First-principles data

compound, space group, system, functional, result
YAlO3, Pnma, "Cd substituting for Al, 1 in 8", DFT-r2SCAN, a-axis length 5.460 angstrom; lattice parameter b 7.444 angstrom; cell parameter along the c axis 5.222 angstrom; ⟨d⟩ from the doped site to its 6 NNs 2.141 angstrom; change in average atomic volume 4.266 %
CaHfN₂, No. 166, -, WC, calculated maximum gap around the Fermi energy 0.389 eV; calculated gap between the highest occupied and lowest unoccupied levels 0.389 eV